According to HSE06-D3(BJ) on r2SCAN+rVV10 geometries, a bilayer of α-In2Se3-type Ga2Te3 (fourfold side up) on α-In2Se3-type Ga2Te3 (fourfold side down) midway between AbBcA BaCcB and AbBcA CbAaC stacking (stacking sequence read from the bottom up, capital letters denote anions) (remark: not checked against measurements; a layer's own planes slip at some shifts, so it may keep its form only by symmetry; sensitive to the layer spacing, which this method didn't relax) has a ΔE vs. AbBcA BaCcB stacking of 38.60 meV per unit cell.